Simulation summary

Ni(CH$_{2}$CHCH$_{2}$)$_{2}$* → Ni(CH$_{2}$CHCH$_{2}$)(CH$_{2}$CHCH)* + H* on Ni-precovered, Si-terminated NiSi$_{2}$(111) (15.6 Ni/nm²), lateral cell area: 1.15 nm²
functional: r2SCAN+rVV10//rev-vdW-DF2
remark: the same calculation in rev-vdW-DF2 missed its lab check on clean surfaces' barriers; an adsorbed state may be short-lived; the barrier may be too low, as DFT didn't follow the whole path
reaction barrier measured from the adsorbed reactant: 0.48 eV

O_i defect in amorphous In-Zn oxide, cation ratio In:Zn = 5:1, at a site where it sits at charge 0 as a peroxide ion, one O bonded to In at 2.19, 2.20 and 2.64 Å, the other O to In at 2.13 and 2.29 Å, E$_{F}$ at the CBM, referenced to ½O$_{2}$
functional: HISS
remark: a learned potential made the glass; not checked against measurements, and a related check on crystals missed; one site in one model
defect formation energy E^f[X^q] for q = -2: -1.35 eV

rutile (101) TiO$_{2}$/SnO$_{2}$ SL, alternating layers 3 and 1 cation planes thick, mechanically free
functional: LDA
remark: not checked against measurements; the rutile cell can't hold a distortion that may lower it
energy with respect to 0.75 rutile TiO$_{2}$ + 0.25 rutile SnO$_{2}$: 64.3 meV per formula unit

amorphous Ga-Zn oxide (Ga:Zn = 2:1), Ga atom (bonded to 4 O; 3.06 Å from the defect) at interstitial H (charge +1; as a hydroxyl; nearest metals Ga at 2.2 Å, Ga at 2.4 Å, Ga at 2.6 Å, Ga at 3.1 Å and Zn at 3.3 Å)
functional: HSE06 on r2SCAN geometries
remark: such values missed their lab check; a learned potential made the glass
⁷¹Ga QCC (C_Q): -16.1 MHz

diamond (carbon), substitutional Cd atom (Cd$_{C}$), net magnetization 1 μB (q = -1), 0 μB (q = -2)
functional: r²SCAN
remark: such values missed their lab check
Franck–Condon energy E$_{FC}$ in final charge state -1, from the ground-state geometry of initial charge state -2: 0.07 eV
S (q = -1, from the q = -2 geometry): 1.3
1D effective phonon energy ħΩ, charge -1, -1/-2 CCD: 51 meV
Franck–Condon energy E$_{FC}$ in final charge state -2, from the ground-state geometry of initial charge state -1: 0.10 eV
S (q = -2, from the q = -1 geometry): 1.9
1D effective phonon energy ħΩ, charge -2, -1/-2 CCD: 52 meV

tetragonal SrTiO$_{3}$(001) (SrO termination), clean at the outset, after O→Cl exchange of 2.5 O per nm² with 2 Cl per O removed, A = 1.21 nm² per surface cell
functional: rev-vdW-DF2//r2SCAN+rVV10
remark: a rebuilt layer, which a real surface needn't reach
E$_{vac}$(modified) − E$_{vac}$(unmodified), each relative to the potential deep in the slab: 2.78 eV

N_Si + H near the Si$_{3}$N$_{4}$/Si(001) interface, 2.1 angstroms inside the silicon from interface 1
functional: r²SCAN
remark: one site in one model; shallow levels aren't counted; includes a wider rearrangement of the stack
single stable charge state over the full range of E$_{F}$ in the Si gap: 0.00 e

gaseous TaCl(NH2), name: amidochlorotantalum
functional: binary-encounter-Bethe (BEB) theory on G0W0 levels//ωB97X-D3(BJ)
remark: not checked against measurements; a ground state's spin is unsure; spin-contaminated
maximum of the total ionization cross section σ$_{ion}$(E) for electron collisions: 12.6 Å²
electron impact energy at maximum σ$_{ion}$: 63 eV

H-passivated Ge(100)-2×1 surface made up of H–Ge–Ge–H dimers, those unreacted Ge-H bonds that were held in place (7 per cell) around the step Ge-H* + SiMe3(NMe2) → Ge-NMe2* + SiHMe3, A$_{cell}$ = 1.3 nm²
functional: finite-field PBEsol
remark: not checked against measurements; the product may have lower forms; each bond is taken as a local mode
total IR intensity of their stretching modes after the reaction step (electric field normal to the surface): 152 km/mol

monoclinic hafnium(IV) oxide, W-Sn pair (W$_{Hf}$–Sn$_{Hf}$), charge +2, atom: Sn with 6 O at 2.01 to 2.16 Å, part of the defect
functional: PBEsol ΔSCF on r2SCAN geometries
remark: such values missed their lab check, which had only other elements
Sn 3d core-level shift with respect to Sn_Hf in the 0 charge state: 0.35 eV

atomic H adsorbed on Rh(211) precovered with 2.2 (MeCp) per nm², 1.78 nm² cell
functional: rev-vdW-DF2
remark: this method missed its lab check on clean surfaces; the clean surface's cell may differ in width
ΔΔE_ads vs. clean surface (positive = weaker binding): 0.07 eV

tetragonal rutile tin(IV) oxide, substitutional Ca on the Sn site (Ca$_{Sn}$), net magnetization 3 μB (q = +1), 2 μB (q = 0)
functional: HSE06
remark: the spin is unsure; the carrier changes its orbital on the way; from an extrapolated curve; such barriers missed their lab check, and real ones can be far lower
ΔE$_{b}$ for e⁻ capture (Marcus), initial charge state +1: 0.49 eV
classical h⁺ capture barrier (CCD curve crossing, q$_{initial}$ = 0): 0.14 eV
non-radiative hole-capture barrier by Marcus theory, starting from charge state 0: 0.14 eV

gaseous SiF2(OSiH3), name: difluoro(siloxo)silicon
functional: binary-encounter-Bethe (BEB) theory on G0W0 levels//ωB97X-D3(BJ)
remark: not checked against measurements
electron-impact ionisation rate coefficient for Maxwellian electrons at kT = 2 eV: 1.2e-16 m³/s
electron-impact ionisation rate coefficient for Maxwellian electrons at kT = 3 eV: 1.2e-15 m³/s
electron-impact ionisation rate coefficient for Maxwellian electrons at kT = 5 eV: 9.3e-15 m³/s
electron-impact ionisation rate coefficient for Maxwellian electrons at kT = 10 eV: 5.7e-14 m³/s

4H-SiC (P63mc), C on Si's site next to vanadium (V, which isn't a vacancy) on Si's site, 4H polytype, charge +1, Cs symmetry, local vibrational mode: the 2nd highest of 6 found about its light atoms, mostly of atoms other than the defect's C, in a phonon gap
functional: r²SCAN
remark: its lab check passed, but had no case like this; the defect has a further local mode, which wasn't calculated
harm. freq.: 706 cm⁻¹

amorphous In-Ga-Zn oxide (In:Ga:Zn = 2:1:2), In atom (bonded to 6 O; to 5 O without the defect; 3.65 Å from the defect) at an O vacancy (charge +2; the missing O was bonded to 1 In and 3 Zn; nearest metals Zn at 1.9 Å, Zn at 2.4 Å, Zn at 2.4 Å, In at 2.6 Å and Zn at 3.1 Å)
functional: r²SCAN
remark: not checked against measurements; a learned potential made the glass; without the cell's charged background, about 0.2 eV higher per unit of positive charge; with the core hole its sign may differ
initial-state contribution to the In 1s binding energy shift from the average over In atoms in the defect-free film: 0.16 eV
In 1s binding energy shift in the initial-state approximation, relative to the same atom without the defect: 0.06 eV

elementary step CH$_{3}$CCH$_{2}$* → CH$_{2}$CCH$_{2}$* + H* at the Hf/N-terminated (100) surface of HfN
functional: harmonic transition-state theory on r2SCAN+rVV10//rev-vdW-DF2
remark: the same calculation in rev-vdW-DF2 missed its lab check on barriers
log10(k$_{1}$/s⁻¹), forward step, T = 200 °C: 5.3
log10(k$_{1}$/s⁻¹), forward step, T = 300 °C: 6.4
log10(k$_{1}$/s⁻¹), forward step, T = 400 °C: 7.3
log₁₀(k_−1/s⁻¹), reverse step, per site with θ = 1 for each reacting adsorbate, T = 300 °C: 2.4

ordered Mg$_{0.5}$Zn$_{0.5}$O (Pmc2$_{1}$), substitutional Cu on the Zn site (Cu$_{Zn}$), alloy with an ordered atomic arrangement
functional: HSE06
remark: this method missed its lab check on levels
E$_{ZPL}$ (electron capture, initial charge +1): 3.24 eV
reorganization energy for electron capture by the q = +1 defect: 0.89 eV
avg. phonon energy (e⁻ capture at q = +1): 73 meV
lower limit of the Huang-Rhys parameter for electron capture at q = +1: 12.2
classical activation energy for non-radiative electron capture by a centre of charge +1: 1.54 eV
photoluminescence peak energy for radiative recombination of a conduction-band electron with the defect in charge state +1: 2.35 eV

SiH3N(CH3)2 adsorbed on Si-terminated MnP-type RhSi(011) (axes b < a < c) precovered with 10.1 F per nm², 1.58 nm² cell
functional: rev-vdW-DF2
remark: the surface itself rearranges; the layer rearranges into a lower form than its reference; it may split as it lands; the layer has a lower arrangement that the search missed; may include a further rebuilding of the surface
Bader net charge Q$_{ads}$: 0.40 e
adsorption-induced work function change: -1.00 eV
top harmonic vibrational frequency of the adsorbed species: 3050 cm⁻¹

molybdenum monocarbide (MoC) (P$\bar{6}$m2), Sn diffusion via vacancies, C-site species + V_C pair, chemical-potential range cut off by elemental precipitation or spontaneous vacancies, stability against other compounds not imposed
functional: PBEsol on r2SCAN geometries
remark: the same calculation in r2SCAN missed its lab check; an upper bound; diffusion in real samples may be far faster
Q with thermal equilibrium vacancies (Mo-rich limit): 4.10 eV
Q with thermal equilibrium vacancies (C-rich limit): 4.55 eV

three-N-backbonded Ga dangling bond plus OH near the interface between Si$_{3}$N$_{4}$ and the polar faces of GaN, distance from interface 1 0.6 Å, within GaN, (0001) Ga-face in contact with Si$_{3}$N$_{4}$
functional: HISS
remark: one site in one model; the site was built around H, so may be tight; a lower structure may be missing; the passivant also bonds to other atoms; its depth differs with its charge; not checked against measurements
BE relative to a free OH radical (positive = bound), charge state 0 initial and final: 5.51 eV
ΔE$_{b}$ (positive if bound) relative to a free OH radical for E$_{F}$ = E$_{VBM}$(GaN): 2.39 eV
E$_{b}$ (>0 bound, free OH radical reference) at midgap E$_{F}$ of GaN: 4.42 eV

reconstructed amorphous SiO$_{2}$ with OH, plus 0.7 HCl per nm², recoil ejection of H from the surface, kick along the outward normal to the H atom and not to its ligands, which has 1 H-Cl bond to the surface or its ligands and lies 0.71 Å below the highest atom, 1.45 nm² cell at 0 K
functional: HSE06 on r2SCAN geometries
remark: not checked against measurements; a learned potential made the glass
energy required to fully detach neutral H without re-optimisation of any atomic positions: 4.75 eV

rutile titanium(IV) oxide, substitutional Zn on the Ti site (Zn$_{Ti}$), charge -1, spin 1/2, about Cs symmetry, nucleus: O with 3 Ti at 1.91 to 2.04 Å, 2.77 Å from the atom with the most spin, mean of 2 alike
functional: r2SCAN on HSE06 geometries
remark: this charge is never the stable one
¹⁷O C$_{Q}$: 1.40 MHz
spin density integrated over the atom's Voronoi cell: 0.024 electrons

polar orthorhombic (Pca21) ZrO$_{2}$ with Ho on 6.25% of the cation sites and compensating vacancies on 1.56% of the O sites, zero stress, single Zr$_{30}$Ho$_{2}$O$_{63}$ SQS, lowest-energy unconstrained switching path found, 32 f.u. reversed
functional: r²SCAN
remark: not checked against measurements
activation barrier for ferroelectric switching: 27.9 meV per formula unit

Ni cluster with 3 atoms on Pt(111), most stable horizontal arrangement
functional: r2SCAN+rVV10
shortest Ni-Ni distance in the cluster: 2.49 Å
shortest distance to a surface Pt atom: 2.45 Å
net atomic charge summed over the cluster, Bader method: 1.11 e
sum of the Hirshfeld spin moments of the cluster atoms: 3.6 μ_B
E$_{adh}$ (vs. isolated cluster at its as-adsorbed geometry, positive if bound): 9.03 eV